Cu1 Gd2 O4 (#64); DFT (r2SCAN); electron effective mass m$_{n}$* (density of states): 3.1 m_0; effective density of states in the conduction band at room temperature: 1.3e+20 per cm³; gap to the next-higher conduction band in the same spin channel: 3.59 eV; hole effective mass: 0.60 m_0; m$_{dh}$*: 2.8 m_0; valence-band effective DOS at room temperature: 1.2e+20 per cm³
K2PuSnS4 (P2/m); hybrid DFT (HSE06) (remark: HSE06 closes the semilocal gap, though in our runs on magnetic salts it nearly always widened so narrow a gap, so its electrons may have settled in another state); calculated E$_{gap}$: 0.00 eV
Cr6 Ga1 Ge5 Sc1 (#6); DFT (r2SCAN); formation enthalpy: -0.17 eV/atom
Cs4MnSb2Br12 (R-3m); r2SCAN+U+rVV10 shifted to the HSE06 gap; long-wavelength index of refraction: 2.05; ε$_{∞}$: 4.22; 589 nm refractive index: 2.18; optical birefringence (λ → ∞): 0.001; Δn at 589 nm: 0.001; absorption threshold for vertical transitions at α = 1 μm⁻¹: 3.07 eV
Ag1 Au2 Ga2 Y1 (#164); DFT (r2SCAN); interband part of Im ε(ω) at a photon energy of 0.5 eV: 90; interband part of Im ε(ω) at a photon energy of 0.75 eV: 40; interband part of Im ε(ω) at a photon energy of 1 eV: 31; interband part of Im ε(ω) at a photon energy of 1.25 eV: 24; interband part of Im ε(ω) at a photon energy of 1.5 eV: 18; interband part of Im ε(ω) at a photon energy of 2 eV: 11
Ga1 Sr1 (#63); DFT (r2SCAN); mean Bader charge on strontium atoms: 1.29 e; mean Bader charge on gallium atoms: -1.29 e
Cu1 S6 Tl2 (#15); r2SCAN+rVV10; electronic density of states at the Fermi level N(E$_{F}$): 0.32 per eV per atom
Cr1 N3 Zn2 (#36); DFT (r2SCAN); local magnetic moment on Cr: 0.94 μ_B
MgCu3Zn9 (C2/m); DFT (r2SCAN); formation enthalpy: -0.09 eV/atom
Co15 Ni2 Y2 (#166); DFT (r2SCAN); formation enthalpy: -0.08 eV/atom
La3 O1 S2 (#164); DFT (r2SCAN); unsigned quadrupole coupling constant (QCC) of S: 1.45 MHz; highest S NQR frequency: 0.725 MHz
LuCmSe$_{3}$ (#63); r2SCAN+rVV10; electron effective mass m$_{n}$* (density of states): 0.62 m_0; effective density of states in the conduction band at room temperature: 1.2e+19 per cm³; gap to the next-higher conduction band in the same spin channel: 0.36 eV; hole effective mass: 0.56 m_0; m$_{dh}$*: 0.70 m_0; valence-band effective DOS at room temperature: 1.5e+19 per cm³